formula, space group, case, theory, result
RbLi2ErBr4Cl2, "C2, no. 5", -, "HSE06, on the structure from r2SCAN+rVV10, of the electrons alone, at long wavelengths", Δn (HSE06) 0.103; HSE06 refractive index 1.626
Ra3SiO, "Pnma, no. 62", -, r2SCAN meta-GGA, calculated density 7.02 g cm⁻³; ΔE vs. competing phases 32 meV per atom; cohesion energy 3.58 eV per atom
Na4Al2TaNbO10, "Pm, no. 6", -, r2SCAN meta-GGA, optical dielectric constant calculated with r2SCAN 3.66
Na3SbSeS3, "R3c, no. 161", -, r2SCAN+rVV10, "highest piezoelectric coupling k² for thickness-longitudinal vibration 10.4 %; d33,max 22.3 pC/N; piezoelectric coefficient e33 along the direction of its maximum 0.67 C/m2; max. clamped-film piezoelectric constant e31,f 0.29 C/m2; largest g33 over all crystal orientations 195.7 mV m/N; highest thin-film figure of merit for energy harvesting (e31,f²/ε) 0.9 GPa"
Ba2ScIrO6, "Fm-3m, no. 225", -, r2SCAN meta-GGA, shear elastic modulus 93 GPa; tensile modulus 234 GPa
TiB2O5, "P21/c, no. 14", -, r2SCAN meta-GGA, calculated density 3.91 g cm⁻³; ΔE vs. competing phases 85 meV per atom; cohesion energy 6.66 eV per atom
GaTe, "I4/mcm, no. 140", (310) facet, r2SCAN+rVV10, surface energy γ 0.3 J/m²
BaPtSi3, "I4mm, no. 107", -, r2SCAN meta-GGA, shear elastic modulus 59 GPa; tensile modulus 146 GPa